First-principles data

Formula & Space group & System & Method & Remark & Result \\
\hline
ordered Sn1.5Ge1.5N4 & R3 & substitutional O on the N site (O_N) (next to 3 Sn), 1 in 16 & PBEsol & - & cell parameter a 10.10 Å; lattice constant c 6.286 Å; avg. dopant–NN distance (3 neighbors) 2.040 Å; lattice volume change on a per-atom basis 1.518 % \\
ordered Sn0.5Ge1.5SiN4 & Pm & neutral interstitial Cu (Cu_i), 28-atom cell & PBE & - & maximum host-atom displacement 2.143 Å \\
ReMo2S6 & Cm & - & rev-vdW-DF2 & - & formation enthalpy -0.89 eV/atom \\
ordered Si0.5Ge0.25Sn0.25 & P3m1 & - & LDA & - & density of states within about 0.4 eV of the Fermi energy 0.071 states/eV per atom \\
ordered InP0.5As0.5 & R3m & neutral missing In atom (v_In) (next to 1 As and 3 P), 28-atom cell & r2SCANh & doubtful & net spin magnetisation per cell 3 Bohr magnetons \\
AsSbSe2Te & R3m & - & PBE+D3(BJ) & - & volume 25.7 Å^3/atom \\
ordered AlAs0.2Sb0.8 & R3m & (11-20) facet, 4.3 Å film & PBEsol & - & CBM depth below vacuum 3.80 eV \\
CuWTi & P3m1 & neutral Ti on the W site (Ti_W), 27-atom cell & PBEsol & - & density of states within about 0.4 eV of the Fermi energy 1.139 states/eV per atom \\
HfZrTi2O8 & P2 & neutral O vacancy (site 2 of 4), 24-atom cell & r2SCAN & - & maximum host-atom displacement 0.146 Å \\
SnHfS2Se2 & Pm & - & SevenNet-0+D3(BJ) (machine-learned potential) & - & VRH shear modulus G 18.47 GPa; Young's modulus (Voigt–Reuss–Hill average) 47.57 GPa; polycrystalline Poisson's ratio ν (Hill average) 0.288 \\
ordered Hg0.5Zn0.5S & P3m1 & (11-20) facet, 5.9 Å film & HSE06@PBE & - & E_vac − E_VBM 6.65 eV \\
Pd2PtIrSi4 & Pm & substitutional Cd on the Pd site (Cd_Pd) (next to 2 Pd, 2 Pt and 6 Si), 25% Cd & PBEsol & - & density of states within about 0.4 eV of the Fermi energy 0.260 states/eV per atom \\